r2SCAN meta-GGA gives monoclinic Cs₂SrPb₂Se₄ [C2/m, no. 12] ((001) plane strained biaxially by -1%) a longest Cs–neighbour distance in the first coordination sphere of 4.550 angstrom and an out-of-plane strain ε_⊥ for the (001) orientation of 0.723 %.
r2SCAN meta-GGA predicts that orthorhombic Cs₂H₂FCl₃ [Fmm2, no. 42] (+1.2% uniaxial strain parallel to [100]) has a longest Cs–neighbour distance in the first coordination sphere of 3.551 angstrom and an average lateral strain of -0.325 %.
r2SCAN meta-GGA predicts that orthorhombic cesium lead bromide (-0.8% uniaxial strain parallel to [010]) has a longest Cs–neighbour distance in the first coordination sphere of 3.938 angstrom and an average lateral strain of 0.301 %.
r2SCAN meta-GGA predicts that monoclinic ordered Cs₁.₅Rb₀.₅LiP [Pm, no. 6] (-3% uniaxial strain parallel to [100]) has a longest Cs–neighbour distance in the first coordination sphere of 4.654 angstrom and an average lateral strain of 1.223 %.
r2SCAN meta-GGA predicts that monoclinic CsC₂O₂ [C2/m, no. 12] (+2.4% uniaxial strain parallel to [010]) has a longest Cs–neighbour distance in the first coordination sphere of 3.170 angstrom and an average lateral strain of -1.101 %.
r2SCAN meta-GGA predicts that orthorhombic Cs₂CdS₂ [Ibam, no. 72] has a longest Cs–neighbour distance in the first coordination sphere of 4.155 angstrom.
HSE06 hybrid DFT predicts that black orthorhombic cesium lead iodide ((001) plane strained biaxially by +1%) has a longest Cs–neighbour distance in the first coordination sphere of 4.579 angstrom and an out-of-plane strain ε_⊥ for the (001) orientation of -0.839 %.
r2SCAN meta-GGA predicts that orthorhombic CsAuZnSe₂ [Cmme, no. 67] has a longest Cs–neighbour distance in the first coordination sphere of 3.809 angstrom.
r2SCAN meta-GGA gives orthorhombic Cs₂Pd₂PtSe₄ [Fmmm, no. 69] ((010) plane strained biaxially by +1.5%) a longest Cs–neighbour distance in the first coordination sphere of 4.416 angstrom and an out-of-plane strain ε_⊥ for the (010) orientation of -1.002 %.
r2SCAN meta-GGA predicts that orthorhombic CsCoS₂ [Immm, no. 71] (-2.4% uniaxial strain parallel to [001]) has a longest Cs–neighbour distance in the first coordination sphere of 4.357 angstrom and an average lateral strain of 0.455 %.
HSE06 hybrid DFT gives orthorhombic Cs₂AuCl [Cmcm, no. 63] a longest Cs–neighbour distance in the first coordination sphere of 3.668 angstrom.
HSE06 hybrid DFT predicts that monoclinic Cs₂Al₂P₂S [C2/m, no. 12] ((001) plane strained biaxially by -2%) has a longest Cs–neighbour distance in the first coordination sphere of 3.374 angstrom and an out-of-plane strain ε_⊥ for the (001) orientation of 1.338 %.